Calculated properties

formula	case	functional	remark	initial-state chemical shift of the Zn 1s binding energy from its mean in the defect-free film [eV]	Zn 1s BE shift (initial state only, same atom, defective minus pristine) [eV]
amorphous gallium zinc oxide with an atomic Ga:Zn ratio of 1:1	Zn atom (bonded to 4 O; 2.64 Å from the defect) at interstitial H (charge -1; as a hydroxyl; nearest metals Zn at 2.3 Å, Zn at 2.5 Å, Zn at 2.6 Å, Zn at 2.6 Å and Ga at 2.8 Å)	r²SCAN	not checked against measurements; a learned potential made the glass; metals trap two of the electrons; without the cell's charged background, about 0.2 eV higher per unit of positive charge; with the core hole its sign may differ	0.30	0.11
amorphous gallium zinc oxide with an atomic Ga:Zn ratio of 1:2	Zn atom (bonded to 5 O; to 4 O without the defect; 3.50 Å from the defect) at an O vacancy holding one H (charge -1; as H on metal; the missing O was bonded to 1 Ga and 3 Zn; nearest metals Ga at 1.8 Å, Zn at 2.1 Å, Zn at 2.2 Å, Zn at 2.8 Å and Zn at 3.2 Å)	r²SCAN	not checked against measurements; a learned potential made the glass; metals trap two of the electrons, and in HSE06 such forms are almost never as stable as charge +1; without the cell's charged background, about 0.2 eV higher per unit of positive charge; with the core hole its sign may differ	-0.10	-0.14